Calculated properties

Task: estimate the r²SCAN+rVV10 result for an isolated Mo adatom on the bare InP(110) surface (remark: the adatom is metastable, as it's lower once it enters or rearranges the surface; it lies within the top layers, so is no ordinary adatom; functionals disagree on its spin).
Answer: distance to the closest P atom at the energetically most favorable site 2.43 Å, height above the topmost atom of the clean surface at the most stable adsorption site -0.27 Å, Bader charge at the most stable site 0.59 e and absolute Hirshfeld spin moment of the adatom at its most stable site 2.80 μ_B